Calculated properties

When AsPdS (P2₁3) is calculated with DFT (r2SCAN), the crystallographic density D_x is 6.59 g/cm³, the decomposition energy ΔE_d (compound minus competing phases) is -50 meV atom⁻¹, the cohesive energy is 3.72 eV atom⁻¹ and the DOS at E_F is 0.48 per eV per atom.